Calculated properties

Within r2SCAN+rVV10 shifted to the HSE06 gap, AgBaI₃ in C2/m is found to have a long-wavelength refractive index of 2.06, a clamped-ion dielectric permittivity ε(∞) of 4.26, a refractive index n (λ = 589 nm) of 2.14, a static electronic birefringence of 0.048, a 589 nm birefringence of 0.058 and an Abbe value of 19. Within DFT-r2SCAN, As₂Ca₂Zn in Cmc2₁ is found to have a main component Vzz of the EFG tensor at Zn of -2.65 ×10²¹ V/m², a η of the EFG at Zn of 0.95, a magnitude of e²qQ/h at the Zn site of 7.82 MHz and a maximum zinc nuclear quadrupole resonance (NQR) frequency of 2.08 MHz.